Calculated properties

Task: estimate the r2SCAN result for Ti4AlC3 (titanium aluminum carbide) [P6_3/mmc].
Answer: reflectance at a wavelength of 450 nm 47 %, reflectance at a wavelength of 550 nm 49 %, reflectance at a wavelength of 633 nm 53 % and reflectance at a wavelength of 650 nm 52 %

Q: What does r2SCAN give for intermetallic ScRhAuZn [I-4m2]?
A: The reflectance at a wavelength of 450 nm is 49 %, the reflectance at a wavelength of 550 nm is 51 %, the reflectance at a wavelength of 633 nm is 50 % and the reflectance at a wavelength of 650 nm is 51 %.